Q: What does r2SCAN give for C in Fd-3m (in biaxial tension in (100), equal strains in the plane, free along its normal)?
A: The distance between the C-C neighbours that the load stretches most (at 22% biaxial strain) is 1.754 Å, the distance between the C-C neighbours that the load stretches most (at 24% biaxial strain) is 1.774 Å, the distance between the C-C neighbours that the load stretches most (at 26% biaxial strain) is 1.793 Å, the distance between the C-C neighbours that the load stretches most (at 28% biaxial strain) is 1.812 Å, the distance between the C-C neighbours that the load stretches most (at 30% biaxial strain) is 1.831 Å and the distance between the C-C neighbours that the load stretches most (at 32% biaxial strain) is 1.850 Å.